Crystal & Symmetry & Functional & Direct absorption onset at α = 1 μm⁻¹ [eV] & Calculated absorption onset relative to the band gap [eV] & Direct absorption onset at α = 10 μm⁻¹ [eV] & Optical absorption coefficient for vertical transitions at a wavelength of 589 nm [per μm] & Maximum theoretical PV efficiency for a 0.5-micrometer-thick absorber (direct absorption only) [%] \\
\hline
Bi2(SO4)3 & C2/c & r²SCAN shifted to the HSE06 gap with spin–orbit coupling & 4.61 & 0.08 & 4.80 & 0.00 & 0.0 \\
Na3Cr(BO3)(PO4) & P2_1/m & r²SCAN+U shifted to the HSE06 gap & 5.38 & 0.22 & 6.24 & 0.00 & 0.0 \\
Al(HPO4)(H2PO4)·H2O & P2_1/c & r²SCAN+rVV10 shifted to the HSE06 gap & 8.68 & 0.94 & 9.55 & 0.00 & 0.0 \\
Y2NBr2Cl & C2/m & r²SCAN+rVV10 shifted to the HSE06 gap & 3.59 & 0.66 & 4.83 & 0.00 & 0.7 \\
K2Zn(H2P2O7)2·2H2O & P-1 & r²SCAN shifted to the HSE06 gap & 7.88 & 0.74 & 9.03 & 0.00 & 0.0 \\
Bi2ZnZrO6 & R3 & r²SCAN shifted to the HSE06 gap & 4.39 & 0.13 & 4.47 & 0.00 & 0.0 \\
CdP2O6 & P212121 & r²SCAN shifted to the HSE06 gap & 6.33 & 0.54 & 7.45 & 0.00 & 0.0 \\
CsAcMnSe3 & Cmcm & r²SCAN+rVV10 shifted to the HSE06 gap & 3.29 & 0.22 & 3.65 & 0.00 & 2.2 \\